Within optB88-vdW//rev-vdW-DF2, the reaction TaH(NH2)Cp2* → TaHCp2* + NH2* on N-terminated ε-TaN(10-11) (remark: this method puts whole depositions too far uphill; an adsorbate's ring lies on the surface, and has nearly left its metal) is found to have a reaction energy E_rxn, non-interacting separate adsorbates of -1.27 eV.
The band of the O-H stretch of hydrogen-bonded OH bonded to Si (2 modes per cell) at the reacting site before the step Hf-O-H* + InMe3 → Hf-O-InMe2* + CH4 (earlier: HfCl4 binds at O-H and loses Cl as HCl, then H2O replaces the grafted group's Cl with OH, releasing HCl (three times)) on OH-terminated α-cristobalite SiO2(101) with 4.9 single Si-OH groups per nm² (A_cell = 1.6 nm²) was studied in DFT-PBEsol, where its average length of the stretching bonds equals 1.004 Å.
a V_N–F pair near the HfO2/GaN(0001) heterointerface (in the GaN, 1.5 Å away from interface 1 with HfO2, gallium face (0001)) was studied in DFT-HSE06 (remark: one site in one model; a metastable level; includes a wider rearrangement of the stack; this method missed its lab check), where its (+2/+1) charge transition level above the VBM of GaN equals 2.92 eV.
A tungsten dopant on a hafnium site in ferroelectric orthorhombic HfO2 (charge -3, spin 1/2, about C1 symmetry, nucleus: Hf with 7 O at 2.04 to 2.51 Å, 2.94 Å from the atom with the most spin) was studied in PBEsol on HSE06 geometries (remark: hardly checked against measurements for such a metal; the electron may be partly the host's own; the isotropic part lacks core polarization), where its isotropic component of the ¹⁷⁷Hf hyperfine tensor equals -6.36 MHz and its axial part (A∥ − A_iso)/2 of the ¹⁷⁷Hf hyperfine tensor equals 0.84 MHz.
gaseous WO(CH3O)2Cl2 was studied in ωB97X-D3(BJ), where its dipole moment μ equals 3.26 D.
Within DFT-r2SCAN, Ag on the Co site at the CSL interface between Si-terminated CoSi2(111) and Ta-terminated TaN(0001) in the WC structure (solute coverage 1 atom per 0.86 nm², 7:12 coincidence cell, 10.9° rotation, TaN strained -2.2% and -2.2%) (remark: this method missed its lab check; an idealized interface, with no sites tried inside the TaN; the conductor would break within itself first) is found to have a ΔW_sep per solute atom (Rice-Wang), solute on the CoSi2 fracture surface, negative for embrittlement of -0.90 eV and a segregation-induced change in W_sep per unit area (solute staying on the CoSi2 fracture surface) of -0.17 J/m^2.
interstitial O near the interface of amorphous Al2O3 on amorphous InGa3Zn2O8 (0.2 Å into the amorphous Al2O3 from interface 1, bonded to 1 Ga + 1 O at charge +1, bonded to 2 Ga + 1 Zn at charge -2, Fermi level at the VBM of amorphous InGa3Zn2O8, against O2 molecules) was studied in DFT-HSE06 (remark: one site in one model; its depth differs with its charge; not checked against measurements), where its formation energy of the defect with charge q = -1 equals 3.27 eV and its formation energy of the defect with charge q = -2 equals 5.12 eV.
Within RPBE//rev-vdW-DF2, the reaction 5 MoOCl4(g) + 13/2 Si2H6(g) → Mo5Si3(s) + 5 SiCl4(g) + 5 SiO(g) + 39/2 H2(g) (remark: this method missed its lab check, putting depositions too far uphill) is found to have a reaction energy (electronic) of -7.42 eV, a free energy change of the reaction at 200 °C, 1 bar of each gas of -17.56 eV, a free energy change of the reaction at 300 °C, 1 bar of each gas of -19.47 eV and a free energy change of the reaction at 400 °C, 1 bar of each gas of -21.40 eV.
Within DFT-r2SCAN, a hydrogen interstitial defect next to a hydrogen interstitial defect in 3C-SiC (F-43m, No. 216) (3C polytype, charge 0, Cs symmetry, local vibrational mode: the 4th highest of 5, a bend or wag of H across its bond to Si) is found to have a fraction of the mode's kinetic energy on the defect H atom nearest to Si of 0.94 and a displacement angle θ from ⟨110⟩ (defect H nearest Si) of 5 deg.
an antiparallel bilayer of CdCl2 on HfSe2 in AbC AcB stacking (sites lettered from the bottom, anions in capitals, strained to a common lattice) was studied in r2SCAN+rVV10 (remark: not checked against measurements), where its perpendicular distance between facing atomic planes of neighbouring layers equals 3.097 Å, its dipole potential step (upper vacuum relative to lower vacuum) equals 51.9 mV, its interlayer shear phonon frequency with the layers treated as rigid equals 15.0 cm-1, its wavenumber of the rigid-layer breathing mode equals 29.5 cm-1 and its Δne transferred from the lower to the upper layer equals -1.29 ×10¹² cm⁻².
SiMe3(NMe2) adsorbed on GaAs(100)-(2×2), ending in As dimers with one H each (coverage 0.78 per nm², reacted: SiC5H16N (with H from the surface, unbound)) was studied in ωB97M-V//r2SCAN+rVV10 (remark: not checked against measurements; other products may be lower), where its adsorption energy of the reacted state relative to the gas-phase molecule (negative if exothermic) equals -0.75 eV.
Within r2SCAN+rVV10, the etch step (*Ge)2Ge(OH)2 + H2O(g) + H2O(g) → (*Ge)Ge(OH)3 + *GeH + H2O(g) (H2O breaking the Ge-Ge back bond, with a second H2O as the proton's relay; once the site has reacted with 1 H2O) on germanium (100) surface in the 2×1 reconstruction with one hydrogen atom at each end of every dimer (1.28 nm² slab model) is found to have a lower bound on the imaginary frequency of the transition state of 886 cm-1.
A Ga atom (neighbours O at 1.85, 1.95, 1.97 and 2.22 Å; H at 1.57 Å; nearest metal Ga at 3.10 Å; 1.57 Å from the defect) at interstitial H (charge -1; as H on metal; nearest metals Ga at 1.6 Å, Zn at 2.4 Å, Ga at 2.8 Å, Zn at 2.9 Å and Ga at 3.0 Å) in In-Ga-Zn oxide (amorphous, 1:4:1 metal atomic ratio) was studied in LAK on r2SCAN geometries (remark: such values missed their lab check; a learned potential made the glass; usually not the lowest form at this charge), where its ⁷¹Ga quadrupole coupling constant (C_Q) equals -26.8 MHz and its asymmetry ηQ of the quadrupole coupling tensor equals 0.35.
Within DFT-PBEsol, the band of the O-H stretch of hydrogen-bonded OH bonded to Hf and In (one mode per cell) at the reacting site before the step O-HfCl3* + H2O → O-HfCl2(OH)* + HCl (earlier: HfCl4 binds at O-H and loses Cl as HCl) on amorphous InGaZnO4 with 6.9 OH per nm² (1.2 nm² cell) (remark: such values missed their lab check in r2SCAN+rVV10; one small patch, and a learned potential made the glass; other bonds also changed, which the equation doesn't show) is found to have a ν̃_harm of 1983 cm-1.
initially bare Rh(111), after adsorbing 16.1 O per nm² (0.75 nm² cell) was studied in RPBE//r2SCAN+rVV10 (remark: r2SCAN+rVV10 missed its lab check on level shifts; r2SCAN+rVV10's magnetism here may be an artefact), where its work function Φ equals 6.17 eV and its change in surface work function compared with the surface before modification equals 1.18 eV.
the gas-phase abstraction Mo(N(CH3)2)4 + CH3 → Mo(CH3NCH2)(N(CH3)2)3 + CH4 was studied in PBE0-D3(BJ)//ωB97X-D3(BJ) (remark: the same calculation in ωB97M-V missed its lab check on transition metals' reaction enthalpies), where its heat of reaction ΔH at 298 K equals -145.0 kJ mol⁻¹.
F(i) migration in MoN (Pnma, No. 62) was studied in RPBE on rescaled r2SCAN geometries (remark: not checked against measurements; the small cell strains the saddle, raising its energy), where its 3D migration energy barrier Em without zero-point correction equals 2.60 eV and its Em for 3D diffusion (incl. r2SCAN ZPE) equals 2.58 eV.
Within DFT-r2SCAN, a fluorine interstitial defect next to a scandium dopant on a gallium site in hexagonal GaN (N↑ − N↓ equivalent to 1 μB at q = 0 and 0 μB at q = -1) (remark: one charge is never the lowest (negative U); such energies were too low in their lab check) is found to have a vertical photoluminescence energy for electron capture at charge 0 of 0.46 eV and a vertical absorption energy for exciting a valence band electron to the defect at charge 0 of 1.90 eV.
An O atom (bonded to 1 In and 3 Zn; 2.97 Å from the defect) at an O vacancy (charge 0; the missing O was bonded to 4 Zn; nearest metals Zn at 1.6 Å, Zn at 1.7 Å, Zn at 1.8 Å, Zn at 2.0 Å and Zn at 3.4 Å) in amorphous In-Zn oxide (In:Zn = 1:5) was studied in DFT-r2SCAN (remark: not checked against measurements; a learned potential made the glass; with the core hole its sign may differ), where its initial-state oxygen 1s core-electron binding energy minus its mean value in the film without defects equals -0.55 eV and its change in the atom's initial-state O 1s binding energy on introducing the defect equals -0.13 eV.
Within LAK on r2SCAN geometries, a Zn atom (bonded to 4 O at 1.91 to 2.06 Å) in In-Ga-Zn oxide (amorphous, 4:1:1 metal atomic ratio) (quenched sample no. 6, free of defects) (remark: such values missed their lab check; a learned potential made the glass) is found to have a QCC C_Q for Zn-67 of -19.0 MHz.
the gas-phase abstraction Sc(acac)3 + OH → Sc(CH3C(O)CHC(CH2)O)(acac)2 + H2O (acac: acetylacetonate) was studied in transition-state theory with Eckart tunneling on r2SCAN-D4//ωB97X-D3(BJ) (remark: not checked against measurements; overstated, as the saddle lies below the reactants), where its log10 k at 100 °C (high-pressure limit, k in cm³ molecule⁻¹ s⁻¹) equals -9.3, its log10 k at 200 °C (high-pressure limit, k in cm³ molecule⁻¹ s⁻¹) equals -9.4, its log10 k at 300 °C (high-pressure limit, k in cm³ molecule⁻¹ s⁻¹) equals -9.8 and its log10 k at 400 °C (high-pressure limit, k in cm³ molecule⁻¹ s⁻¹) equals -10.2.
Within TASK on r2SCAN geometries, As-doped GaN (P63mc, 6.25% of N sites substituted, 2.7×10²¹ cm⁻³) (periodic charge-neutral doping, pristine r2SCAN lattice constants, SOC not included) (remark: not checked against measurements; the valence band edge is ill-defined) is found to have a calculated band center of the lowest impurity band in the band gap, measured from the valence band maximum of 0.20 eV, a calculated EIB,bottom − EV for the lowest impurity band in the gap of -0.11 eV, a calculated upper edge of the lowest impurity band in the forbidden gap relative to the valence-band top of 1.23 eV, a filling of the lowest impurity band in the gap of 100 %, an As contribution to the lowest impurity band within the band gap of 26 % and a weight on atoms neighboring As of the lowest impurity band in the band gap of 20 %.
a threefold-coordinated Si atom with one dangling bond and three Si neighbours, near the interface between HfO2 and Si(001) (0.7 Å into the Si from interface 2, the lower (001) face of Si against HfO2, total charge 0, reaction: Si-Cl + H2O → Si-OH + HCl) was studied in HISS + transition-state theory with a kT/h prefactor (remark: one path at one site in one model; an end point may not be fully relaxed; not checked against measurements), where its log10 of the ZPE-corrected forward rate constant in s⁻¹ at 125 °C equals 0.5 and its log10 of the ZPE-corrected forward rate constant in s⁻¹ at 400 °C equals 5.8.
the gas-phase ion-pair formation e⁻ + NiMe2(cod) → NiMe(cod)⁺ + CH3⁻ + e⁻ (cod: 1,5-cyclooctadiene) was studied in PBE0-D3(BJ)//ωB97X-D3(BJ) (remark: not checked against measurements; a ground state's spin is unsure), where its thermodynamic threshold (T = 0 K) equals 8.11 eV.